Task: estimate the r²SCAN+rVV10//rev-vdW-DF2 result for the reaction RuCp2* → Ru(Cp)* + (Cp)* on Ru(0001) precovered with 3.8 NH per nm² (surface cell area 1.59 nm²) (remark: the same calculation in rev-vdW-DF2 missed its lab check on clean surfaces' barriers; the saddle is mainly another motion than the bond's breaking).
Answer: activation barrier from the adsorbed reactant 1.34 eV and energy of the transition state relative to the gas-phase reactant 0.44 eV